DFT results

We ran transition-state theory on rev-vdW-DF2//r2SCAN+rVV10 (no better than guessing on published processes) on the initial uptake of Mo(C6H6)2 after the inhibitor bis(dimethylamino)dimethylsilane (100 Pa; a layer with a one-molecule gap in each cell wherever it stays) on bare W(110) versus amorphous Si3N4 with 4.3 NH2 and 4.3 NH per nm² (precursor at 10 Pa) (remark: this method missed its lab check on sticking probabilities; first steps on ideal surfaces, not a film's selectivity; one patch of a glass that a learned potential made; the limits are for a further step that takes 1 s or no time; the slab has a lower form; this approach missed its lab check on selectivity; uptake on Si3N4 may be too low; uptake on W(110) may be too high) and found that its lower bound on the base-10 logarithm of the uptake rate on W(110) relative to Si3N4 at 150 °C is 18.0, its lower bound on the base-10 logarithm of the uptake rate on W(110) relative to Si3N4 at 250 °C is 15.6, its lower bound on the base-10 logarithm of the uptake rate on W(110) relative to Si3N4 at 350 °C is 13.9, its upper limit of log10(R_W(110)/R_Si3N4) for uptake at 150 °C is 21.6, its upper limit of log10(R_W(110)/R_Si3N4) for uptake at 250 °C is 18.3 and its upper limit of log10(R_W(110)/R_Si3N4) for uptake at 350 °C is 16.0.